Calculations on N_O in theta-aluminum(III) oxide (charge +2, spin 1/2, on the O site with 3 Al at a mean 1.83 Å, about C1 symmetry, nucleus: N with 1 O at 1.38 Å and 2 Al at 1.91 to 2.08 Å, part of the defect and with the most spin) with PBEsol on HSE06 geometries yield an isotropic ¹⁴N hyperfine coupling a of 18.6 MHz, an axial ¹⁴N hyperfine coupling b (A∥ = a + 2b) of 33.3 MHz, a quadrupole coupling eQVzz/h of ¹⁴N of -6.43 MHz and a net spin on the atom (in its Voronoi cell) of 0.641 electrons.
With B3LYP-D4/C-PCM, we obtain for the intermediate in the aqueous cleavage of the B-F bond of [B(OH)F2-F]⁻ by OH⁻ (3 further explicit waters, etchant at 1 mol/L, dissociative path; at this point: with the bond broken and nothing in its place) (remark: continuum solvation is poor at so high a charge) a B-F distance (bond to the leaving group) of 5.185 Å.
With detailed balance with unit sticking on optB88-vdW//rev-vdW-DF2, we obtain for CH3NCCH2 adsorbed on Si-terminated NiSi2(111) (remark: the same calculation in rev-vdW-DF2 missed its lab check on binding energies) a log10 of the desorption rate constant in s⁻¹ (200 °C) of -2.8, a log10 of the desorption rate constant in s⁻¹ (300 °C) of 0.9 and a log10 of the desorption rate constant in s⁻¹ (400 °C) of 3.6.
With r²SCAN+rVV10//rev-vdW-DF2, we obtain for Hf(HCl)NCl2* dissociation into HfNCl2* and HCl* on the Hf/N-terminated HfN(100) surface (remark: the same calculation in rev-vdW-DF2 missed its lab check; freeing the products takes more than this barrier; a reactant or product has no intact minimum) an activation barrier from the adsorbed reactant of 0.10 eV.
With HSE06 (partly with r²SCAN force constants) + T-matrix and Boltzmann transport, we obtain for Au_In in indium monophosphide (charge state 0, 2 unpaired spins, defect concentration 1e20 cm⁻³) (remark: the same calculation in r2SCAN missed its lab check; leaves out scattering by the defect's spin or reorientation; from a small supercell, whose images affect the defect strongly) a mean phonon-defect scattering rate (0.5 THz) of 14 ns⁻¹, a mean phonon-defect scattering rate (1 THz) of 130 ns⁻¹, a mean phonon-defect scattering rate (1.5 THz) of 88 ns⁻¹, a mean phonon-defect scattering rate (2 THz) of 59 ns⁻¹ and a mean phonon-defect scattering rate (3 THz) of 43 ns⁻¹.
With rev-vdW-DF2 on r²SCAN+rVV10 geometries, we obtain for one H2O molecule in low-k organosilicate glass (SiCOH) with a 1:3 CH3:Si ratio (Si30C10O55H30 supercell) (single-cell bottleneck, center-to-nearest-atom distance 1.13 Å in the pristine glass, closest approach 1.84 Å between H and O) (remark: not checked against measurements; the glass is a bond-switching model) a barrier to permeation (highest point of the easiest path through the glass, relative to the free gas) of 0.16 eV and a barrier to diffusion (highest point of the easiest path through the glass, relative to the lowest site) of 0.57 eV.
Calculations on the reaction O-H* + RuO4 → O-RuO3(OH)* at a full inhibitor layer of acetic acid (bound by AcOH + OH* → C2H3O2* + H2O; 3.4 per nm²), less one molecule per cell, on a-SiO2 with a surface OH coverage of 4.1 per nm² (supercell area of 1.45 nm²) with HSE06-D3(BJ)//r²SCAN+rVV10 (remark: not checked against measurements; one patch of a glass that a learned potential made; the slab has a lower form) yield a transition-state energy (relative to the separated reactants) of 0.93 eV, an activation barrier (from the adsorbed state) of 1.47 eV and a shift of the transition-state energy by the inhibitor (inhibited less uninhibited surface, each at its best site) of 0.12 eV.
With DFT (PBEsol), we obtain for V_Ir in iridium (remark: this method missed its lab check) a relaxation volume of -5.2 Å³, a slope of the formation energy with tensile biaxial strain in the (111) plane of 188 meV/% and a slope of the formation energy with tensile strain under uniaxial stress along [100] of 55 meV/%.
With DFT (r2SCAN), we obtain for an O atom (bonded to 2 In and 1 Ga; 1.97 Å from the defect) at interstitial H (charge +1; as a hydroxyl; nearest metals Zn at 2.4 Å, Zn at 2.5 Å, In at 2.8 Å, Ga at 3.0 Å and In at 3.1 Å) in amorphous 2:1:2 indium-gallium-zinc oxide (remark: not checked against measurements; a learned potential made the glass; without the cell's charged background, about 0.2 eV higher per unit of positive charge; with the core hole its sign may differ) an initial-state O 1s binding-energy shift (relative to its element's mean in the defect-free film) of 0.36 eV and an initial-state O 1s binding-energy shift (relative to the same atom without the defect) of 0.32 eV.
With DFT (LDA), we obtain for zinc blende AlN with Zn on 25% of the cation sites and W on 8.33% of the cation sites (stress-free, one quasi-random Al32Zn12W4N48 cell) (remark: not checked against measurements) an energy relative to the wurtzite phase of -36.3 meV per formula unit.
Calculations on the etch reaction GaF3(s) + 2 HI(g) → GaFI2(g) + 2 HF(g) of bulk crystalline GaF3 [R-3c] with RPBE//r²SCAN+rVV10 (remark: only r2SCAN+rVV10 has a lab check's verdict) yield an overall reaction energy per atom removed of -0.05 eV.
With rev-vdW-DF2//r²SCAN+rVV10, we obtain for the reaction RuO4 → RuO3* + O* (dissociative adsorption) on bare TiN(100) (1.16 nm² cell) (remark: r2SCAN+rVV10 missed its lab check on barriers; a higher saddle may lie on the way; other bonds change too; the saddle covers only a later part of the step) an activation barrier (from the start of the path) of 1.69 eV, a transition-state energy (relative to the separated reactants) of -5.60 eV and a reverse barrier of 0.77 eV.